DFT results

Formula, Symmetry, Method, Remark, ΔH_mix relative to FePd2Se2 (Ibam) and FePd2S2 (Ibam) [meV per atom]
Fe2Pd4SeS3, Cm, HSE06, doubtful: it includes the strain energy of another functional's geometry, 42.55